Task: estimate the r2SCAN, against HSE06's band edges result for the As_{Se} defect in NaCaScSe3 [C2/m].
Answer: position of the defect's donor level below E_CBM 2.23 eV, acceptor ionization energy 0.88 eV, deepest defect energy level (above the VBM or below the CBM, whichever is closer) 0.88 eV, peak position of the acceptor luminescence band 1.12 eV and classical energy barrier to non-radiative capture at the defect 0.74 eV

Q: What does r2SCAN+rVV10 give for Na3Ba4AgTe3SeF4 [Cm]?
A: The volumetric mass density is 5.13 g/cc, the decomposition energy (negative if stable) is 26 meV atom⁻¹ and the cohesive energy per atom is 4.30 eV/atom.

Q: What does r²SCAN give for C54 titanium disilicide [Fddd]?
A: The volumetric mass density is 4.12 g/cc, the decomposition energy (negative if stable) is 23 meV atom⁻¹, the cohesive energy per atom is 5.20 eV/atom and the electronic density of states at the Fermi level N(EF) is 0.35 per eV per atom.
Measurements on TiSi2 (Fddd) find a density of 4 g/cm³ (300 K).

Q: What does r²SCAN give for Fe2P-type Pt2Ge?
A: The shear elastic modulus is 33 GPa and the modulus of elasticity in tension is 94 GPa.

Task: estimate the r²SCAN result for Ba3Hf5O13 [Pmma].
Answer: shear elastic modulus 84 GPa and modulus of elasticity in tension 218 GPa

Q: What does HSE06 give for zinc aluminum telluride [P-421m]?
A: The computed VBM–CBM gap is 2.34 eV.

Q: What does r²SCAN give for Hf15PtGe16 [Cm]?
A: The K0 is 127 GPa.

Task: estimate the r²SCAN result for the Ni10Pd5In5N3 (115) surface [P4/mmm] (no spin).
Answer: γ_surf 1.35 J/m2

Task: estimate the r²SCAN result for the Ba4Zn4Ge19 (211) surface [I-42m].
Answer: γ_surf 0.74 J/m2

Q: What does r²SCAN give for the Mg6Rh (111) surface [Cmcm]?
A: The γ_surf is 0.91 J/m2.

Task: estimate the r²SCAN result for titanium(II) sulfide [P-6m2].
Answer: K0 149 GPa

Q: What does r²SCAN give for the Pt2SnSb (21-30) surface [P-6m2]?
A: The γ_surf is 0.93 J/m2.